Calculated properties

Q: What does RPBE//rev-vdW-DF2 give for the reaction CpH* → (Cp)* + H* on Rh(111) precovered with 7.9 CO per nm² (1.01 nm² cell) (remark: not checked against measurements)?
A: The reaction energy relative to isolated adsorbed species, without coadsorbate interactions is -0.38 eV.

Task: estimate the r2SCAN+rVV10 result for the reaction O-H* + Hf(OiPr)4 → O-Hf(OiPr)3* + iPrOH (Hf(OiPr)4 = tetraisopropoxohafnium) on methyl-functionalized amorphous SiO$_{2}$ (model of SiOCH) with 2.8 Si-CH$_{3}$/nm² and 1.4 OH/nm² (A = 1.45 nm² per cell) (remark: not checked against measurements; one patch of a glass that a learned potential made; the slab may have a lower form).
Answer: ΔE$_{rxn}$ (separated reactants → adsorbed products) -1.75 eV, overall energy change of reaction from isolated reactants to isolated products -0.76 eV and energy of desorption of the volatile product 0.99 eV

Q: What does rev-vdW-DF2 give for CH$_{3}$OH(ads) → CH$_{3}$O(ads) + H(ads) on the Ir(211) surface (remark: not checked against measurements)?
A: The reaction energy relative to isolated adsorbed species, without coadsorbate interactions is -0.77 eV.

Q: What does rev-vdW-DF2 give for AlHCl(ads) → AlCl(ads) + H(ads) on the Mo(110) surface (remark: this method puts whole depositions too far uphill)?
A: The reaction energy relative to isolated adsorbed species, without coadsorbate interactions is -0.20 eV.